Simulation summary

SrLaCo2Si2 (space group P4mm) | r²SCAN | EFG Vzz (Sr): -4.49 ×10²¹ V/m² | strontium electric field gradient (EFG) asymmetry parameter: 0.00 | magnitude of CQ(Sr): 33.1 MHz | highest nuclear quadrupole resonance frequency of strontium: 5.52 MHz | EFG Vzz (La): -8.06 ×10²¹ V/m² | lanthanum electric field gradient (EFG) asymmetry parameter: 0.00
CsSbTeO6 (space group P312) | r²SCAN | V/N: 18 Å³ per atom
BiSbTe2 (space group P3m1) | r2SCAN+rVV10 | calculated SOC-corrected band gap: 0.00 eV
ZnNi2IrO6 (space group R3) | r2SCAN+U | second-order elastic constant C15: -12.5 GPa
Ba2InGaO5 (space group Imma) | r²SCAN | EFG Vzz (Ba): 10.3 ×10²¹ V/m² | barium electric field gradient (EFG) asymmetry parameter: 0.65 | magnitude of CQ(Ba): 58.7 MHz | highest nuclear quadrupole resonance frequency of barium: 31.3 MHz | EFG Vzz (In): 12.5 ×10²¹ V/m² | indium electric field gradient (EFG) asymmetry parameter: 0.19
Rb2Pt3ZrS6 (space group Fmmm) | r²SCAN | E_above_hull: 0.0 meV atom⁻¹ | cohesive energy of the solid: 4.69 eV/atom | crystal density: 5.82 g cm⁻³ | formation enthalpy with spin-orbit coupling: -1.176 eV/atom
Ti2V4O9 (space group P-3c1) | r2SCAN+U | modulus of rigidity: 96.0 GPa | modulus of elasticity: 250 GPa | Poisson ratio (ν): 0.30 | crystal density: 4.77 g cm⁻³ | bulk modulus B: 209 GPa | AU: 0.09
Sb2Te2S (space group R-3m) | GW (G₀W₀@HSE06) | calculated min. direct gap: 0.55 eV | QP weight at the VBM: 0.77 | CBM quasiparticle weight Z: 0.78
CrZrSnO6 (space group P4_2nm) | r2SCAN+U | band gap pressure coefficient: 19.7 meV/GPa | calculated volumetric deformation potential of the energy gap: -4.34 eV | d(log moment)/d(log volume): 0.70 | bulk modulus B: 220 GPa
C8H24FeGe4N2S10 (space group I-4) | r2SCAN+rVV10 shifted to the HSE06 gap | n∞: 1.94 | clamped-ion dielectric permittivity ε(∞): 3.76 | 589 nm refractive index: 2.00 | Δn (long-wavelength limit): 0.027 | birefringence (λ = 589 nm): 0.034 | νd: 20
AgPbAsS3 (space group P21/c) | r²SCAN | second-order elastic constant C11: 54.3 GPa | second-order elastic constant C12: 28.9 GPa | second-order elastic constant C13: 27.1 GPa | second-order elastic constant C22: 50.3 GPa | second-order elastic constant C23: 28.5 GPa | second-order elastic constant C33: 41.2 GPa
ordered Sn0.5Ge0.5S (space group Pmm2) | r²SCAN | reflectivity at 450 nm: 52 % | reflectivity at 550 nm: 49 % | reflectivity at 633 nm: 47 % | reflectivity at 650 nm: 46 %